First-principles data

ZrGeSiO6 (P2) | LDA (remark: doubtful: it includes the strain energy of another functional's geometry) | energy of formation: -2.8 eV/atom
Cr3NbN4 (P4/mmm) | PBE | energy of formation: -0.5 eV/atom
CaAl2ZrO6 (R32) | PBE | energy of formation: -3.0 eV/atom
SrZnOsO4 (I4mm) | revPBE | energy of formation: -1.3 eV/atom
KCoZn3F9 (Cc) | PBE+U | energy of formation: -2.6 eV/atom
Sn4S6SeTe (P3m1) | LDA (remark: doubtful: it includes the strain energy of another functional's geometry) | energy of formation: -0.2 eV/atom
Ru2CoSn (Fm-3m) | MACE-MPA-0 (machine-learned potential) | energy of formation: 0.1 eV/atom
Sr2HfTiO6 (I4/m) | PBE (remark: doubtful: it includes the strain energy of another functional's geometry) | energy of formation: -3.3 eV/atom
Au4InSb (F-43m) | MACE-MPA-0 (machine-learned potential) | energy of formation: 0.0 eV/atom
ordered InSe0.5S0.5 (P3m1), P3m1 ordering, 33% unlike pairs | r²SCAN+D3(BJ)-ATM | energy of formation: -0.7 eV/atom
La2Ni3Si2 (P21/c) | PBE | energy of formation: -0.7 eV/atom
cubic SbNa3 (Fm-3m) | BLYP | energy of formation: -0.5 eV/atom; vs expt.: SbNa3 (P63/mmc): formation enthalpy -219.5 kJ/mol (298 K)
ordered Mg0.4Zn0.6S (R3m) | LAK (remark: doubtful: it includes the strain energy of another functional's geometry) | energy of formation: -1.3 eV/atom
In2O3 (P-4m2) | SevenNet-l3i5 (machine-learned potential) | energy of formation: -1.2 eV/atom; vs expt.: In2O3 (Ia-3): formation enthalpy -930.9 kJ/mol (298 K)
CaIn (I4/mmm) | PBEsol | energy of formation: -0.5 eV/atom
Ag2Cu3NiSn2 (Pm) | AM05 (remark: doubtful: it includes the strain energy of another functional's geometry) | energy of formation: 0.0 eV/atom
Hf3Fe6Sn2C (P-3m1) | PBEsol | energy of formation: 0.1 eV/atom
FeCo2Ni3 (C2/m) | PBE (remark: doubtful: it includes the strain energy of another functional's geometry) | energy of formation: 0.0 eV/atom
Ni3Cu3InBi (Pm) | PBEsol | energy of formation: 0.0 eV/atom
HfSi2 (Immm) | PBEsol | energy of formation: -0.4 eV/atom
TlAlCO (P6_3mc) | MACE-MPA-0 (machine-learned potential) | energy of formation: -0.2 eV/atom
Al8C5 (R-3m) | PBEsol | energy of formation: 0.2 eV/atom
SiO2 (P1) | r²SCAN | energy of formation: -3.0 eV/atom; vs expt.: SiO2 (low quartz (α), P3121): formation enthalpy -910.7 kJ/mol (298 K)
In2BAlN4 (Cm) | LDA (remark: doubtful: it includes the strain energy of another functional's geometry) | energy of formation: -0.6 eV/atom
Al3PAs2 (Imm2) | LDA | energy of formation: -0.5 eV/atom
rutile HfO2 | PBEsol (remark: doubtful: it includes the strain energy of another functional's geometry) | energy of formation: -3.6 eV/atom; vs expt.: HfO2 (monoclinic, P21/c): formation enthalpy -1113 kJ/mol (298 K)
CaIrO3 (I4/mcm) | PBE | energy of formation: -1.6 eV/atom
Cs3NiGa4 (Pmmn) | PBE | energy of formation: 0.0 eV/atom
ordered Si2.5Ge0.5Sb4 (Cc) | PET-MAD-S 1.6 (machine-learned potential) | energy of formation: 0.3 eV/atom
Zr3WGe3Si5 (P2) | r²SCAN+rVV10 (remark: doubtful: it includes the strain energy of another functional's geometry) | energy of formation: -0.4 eV/atom
CaVBO4 (Ccc2) | PBE+U | energy of formation: -2.9 eV/atom
Nb3V3As2 (R32) | PBE | energy of formation: -0.4 eV/atom